compound	system	theory	remark	largest single-site spin moment (m_max) [μB]
tetragonal zirconia	Re substituting for Zr (Re(Zr)), substitution level 1/16	r²SCAN	doubtful: two programs disagree under PBEsol	0.576